Calculated properties

When thulium substituting for tantalum in alumotantite (aluminium tantalate) is calculated with r2SCAN with HSE06 band edges (remark: further charges may be stable), the unpaired electron count excluding 4f shells at charge -1 is 1 and the unpaired electron count excluding 4f shells at charge -2 is 0.00.

We ran r2SCAN with HSE06 band edges on terbium substituting for calcium in calcium silicon nitride (Pbca) (site 8c at 0.15 0.23 0.19) (remark: further charges may be stable) and found that its unpaired electron count excluding 4f shells at charge +1 is 0.00 and its unpaired electron count excluding 4f shells at charge 0 is 1.

When thulium substituting for cadmium in ordered CdSn<sub>0.5</sub>Si<sub>0.5</sub>P<sub>2</sub> (I-4) (site 2c at 0 0.5 0.25) is calculated with r2SCAN with HSE06 band edges, the unpaired electron count excluding 4f shells at charge +1 is 0.00, the unpaired electron count excluding 4f shells at charge 0 is 1 and the unpaired electron count excluding 4f shells at charge -1 is 0.00.

When Nd on Sr's site in Sr2MgWO6 (I4/m) is calculated with r2SCAN with HSE06 band edges (remark: further charges may be stable), the unpaired electron count excluding 4f shells at charge +1 is 0.00 and the unpaired electron count excluding 4f shells at charge 0 is 1.

We ran r2SCAN with HSE06 band edges on holmium substituting for cesium in NH<sub>4</sub>CsF<sub>2</sub> (Pnma) (remark: further charges may be stable) and found that its unpaired electron count excluding 4f shells at charge +2 is 0.00 and its unpaired electron count excluding 4f shells at charge +1 is 1.

When europium substituting for praseodymium in NaPrO<sub>2</sub> (I4<sub>1</sub>/amd) is calculated with r2SCAN with HSE06 band edges, the unpaired electron count excluding 4f shells at charge +1 is 5, the unpaired electron count excluding 4f shells at charge 0 is 6 and the unpaired electron count excluding 4f shells at charge -1 is 7.

We ran r2SCAN with HSE06 band edges on Nd vacancy in Na5Nd4Si4O16F (I-4) (remark: further charges may be stable) and found that its unpaired electron count excluding 4f shells at charge 0 is 1, its unpaired electron count excluding 4f shells at charge -1 is 0.00, its unpaired electron count excluding 4f shells at charge -2 is 1 and its unpaired electron count excluding 4f shells at charge -3 is 0.00.

We ran r2SCAN with HSE06 band edges on Mg on Pr's site in Pr5Si2O8(SeO3)3F (P-1) (site 2i at 0.31 0.92 0.14) and found that its unpaired electron count excluding 4f shells at charge +3 is 0.00, its unpaired electron count excluding 4f shells at charge 0 is 1 and its unpaired electron count excluding 4f shells at charge -1 is 0.00.

We ran r2SCAN+rVV10 with HSE06 band edges on zirconium substituting for neodymium in KNdS<sub>2</sub> (R-3m) (remark: further charges may be stable) and found that its unpaired electron count excluding 4f shells at charge +1 is 0.00 and its unpaired electron count excluding 4f shells at charge 0 is 1.

When neodymium substituting for sodium in ordered K<sub>1.25</sub>Na<sub>0.75</sub>MoO<sub>4</sub> (P1) (site 1a at 0.72 0.38 0.59) is calculated with r2SCAN with HSE06 band edges (remark: further charges may be stable), the unpaired electron count excluding 4f shells at charge +2 is 0.00, the unpaired electron count excluding 4f shells at charge +1 is 1 and the unpaired electron count excluding 4f shells at charge 0 is 2.

When Tm on Li's site in Li3AlN2 (Ia-3) is calculated with r2SCAN with HSE06 band edges (remark: further charges may be stable), the unpaired electron count excluding 4f shells at charge +2 is 0.00 and the unpaired electron count excluding 4f shells at charge +1 is 1.

We ran r2SCAN with HSE06 band edges on Er vacancy in ErBi2O4Cl (P4/mmm) (remark: further charges may be stable) and found that its unpaired electron count excluding 4f shells at charge +3 is 0.00, its unpaired electron count excluding 4f shells at charge +1 is 2, its unpaired electron count excluding 4f shells at charge -2 is 1 and its unpaired electron count excluding 4f shells at charge -3 is 0.00.

We ran r2SCAN+rVV10 with HSE06 band edges on a thulium-on-cesium antisite defect in CsTmZnSe<sub>3</sub> (Cmcm) (remark: further charges may be stable) and found that its unpaired electron count excluding 4f shells at charge +2 is 0.00, its unpaired electron count excluding 4f shells at charge -1 is 1 and its unpaired electron count excluding 4f shells at charge -2 is 0.00.

When magnesium substituting for erbium in CsErCdTe<sub>3</sub> (Cmcm) is calculated with r2SCAN+rVV10 with HSE06 band edges (remark: further charges may be stable), the unpaired electron count excluding 4f shells at charge 0 is 1 and the unpaired electron count excluding 4f shells at charge -1 is 0.00.

We ran r2SCAN with HSE06 band edges on thulium substituting for lithium in ordered LiTa<sub>0.5</sub>Nb<sub>0.5</sub>O<sub>3</sub> (R3) (site 3a at 0 0 0) (remark: further charges may be stable) and found that its unpaired electron count excluding 4f shells at charge +2 is 0.00 and its unpaired electron count excluding 4f shells at charge +1 is 1.

When dysprosium substituting for magnesium in majindeite (Mg<sub>2</sub>Mo<sub>3</sub>O<sub>8</sub>) (site 2b at 1/3 2/3 0.44) is calculated with r2SCAN with HSE06 band edges (remark: further charges may be stable), the unpaired electron count excluding 4f shells at charge +1 is 0.00 and the unpaired electron count excluding 4f shells at charge 0 is 1.

When Tm on K's site in K3NbSe4 (Pnma) (site 8d at 0.06 0.55 0.29) is calculated with r2SCAN+rVV10 with HSE06 band edges (remark: further charges may be stable), the unpaired electron count excluding 4f shells at charge +2 is 0.00, the unpaired electron count excluding 4f shells at charge +1 is 1 and the unpaired electron count excluding 4f shells at charge 0 is 0.00.

When Sm on Bi's site in BiTaO4 (Pnna) is calculated with r2SCAN with HSE06 band edges, the unpaired electron count excluding 4f shells at charge +3 is 1, the unpaired electron count excluding 4f shells at charge +2 is 0.00 and the unpaired electron count excluding 4f shells at charge 0 is 0.00.

We ran r2SCAN+rVV10 with HSE06 band edges on holmium substituting for barium in BaSnS<sub>3</sub> (Pnma) (remark: further charges may be stable) and found that its unpaired electron count excluding 4f shells at charge +1 is 0.00 and its unpaired electron count excluding 4f shells at charge 0 is 1.

We ran r2SCAN with HSE06 band edges on Ce on Tb's site in Tb3WO6(BO3) (P63) (remark: further charges may be stable) and found that its unpaired electron count excluding 4f shells at charge +1 is 0.00 and its unpaired electron count excluding 4f shells at charge 0 is 1.

We ran r2SCAN with HSE06 band edges on Nd on Te's site in MgTe2O5 (Pbcn) (remark: further charges may be stable) and found that its unpaired electron count excluding 4f shells at charge 0 is 1 and its unpaired electron count excluding 4f shells at charge -1 is 0.00.

When zirconium substituting for samarium in KNaSmTaO<sub>5</sub> (P4/nmm) is calculated with r2SCAN with HSE06 band edges (remark: further charges may be stable), the unpaired electron count excluding 4f shells at charge +1 is 0.00 and the unpaired electron count excluding 4f shells at charge 0 is 1.

When Tb vacancy in KTbS2 (R-3m) is calculated with r2SCAN+rVV10 with HSE06 band edges (remark: further charges may be stable), the unpaired electron count excluding 4f shells at charge +3 is 0.00, the unpaired electron count excluding 4f shells at charge +1 is 0.00, the unpaired electron count excluding 4f shells at charge -2 is 1 and the unpaired electron count excluding 4f shells at charge -3 is 0.00.

We ran r2SCAN with HSE06 band edges on interstitial Ho in HoTaO4 (C2/c) and found that its unpaired electron count excluding 4f shells at charge -3 is 0.00.

We ran r2SCAN with HSE06 band edges on neodymium substituting for silver in magnesium silver antimonide (I-4c2) (site 4a at 0 0 0.25) (remark: further charges may be stable) and found that its unpaired electron count excluding 4f shells at charge +2 is 0.00 and its unpaired electron count excluding 4f shells at charge +1 is 1.

We ran r2SCAN+rVV10 with HSE06 band edges on Sm on Sn's site in Ba13Sn8Si6As22 (I-42m) and found that its unpaired electron count excluding 4f shells at charge +1 is 0.00, its unpaired electron count excluding 4f shells at charge 0 is 1 and its unpaired electron count excluding 4f shells at charge -1 is 0.00.

We ran r2SCAN with HSE06 band edges on gadolinium substituting for zinc in Ruddlesden-Popper K<sub>3</sub>Zn<sub>2</sub>F<sub>7</sub> (remark: further charges may be stable) and found that its unpaired electron count excluding 4f shells at charge +1 is 0.00 and its unpaired electron count excluding 4f shells at charge 0 is 1.

When samarium substituting for calcium in Ca<sub>11</sub>Al<sub>14</sub>O<sub>32</sub> (C2) (site 4c at 0.13 0.36 0.39) is calculated with r2SCAN with HSE06 band edges, the unpaired electron count excluding 4f shells at charge +1 is 0.00 and the unpaired electron count excluding 4f shells at charge 0 is 1.

We ran r2SCAN with HSE06 band edges on the erbium vacancy in zircon-type erbium orthophosphate and found that its unpaired electron count excluding 4f shells at charge -2 is 1 and its unpaired electron count excluding 4f shells at charge -3 is 0.00.

We ran r2SCAN with HSE06 band edges on Nd on Sn's site in Al4SnO7 (Pmn21) (remark: further charges may be stable) and found that its unpaired electron count excluding 4f shells at charge +1 is 0.00 and its unpaired electron count excluding 4f shells at charge 0 is 1.

We ran r2SCAN with HSE06 band edges on Gd on Li's site in Li8Nb2O9 (P-1) (site 2i at 0.29 0.63 0.05) (remark: further charges may be stable) and found that its unpaired electron count excluding 4f shells at charge +2 is 0.00, its unpaired electron count excluding 4f shells at charge +1 is 1 and its unpaired electron count excluding 4f shells at charge 0 is 2.

When Er on Sr's site in Sr2Al6O11 (Pnnm) (site 4g at 0.04 0.15 0) is calculated with r2SCAN with HSE06 band edges (remark: further charges may be stable), the unpaired electron count excluding 4f shells at charge +1 is 0.00 and the unpaired electron count excluding 4f shells at charge 0 is 1.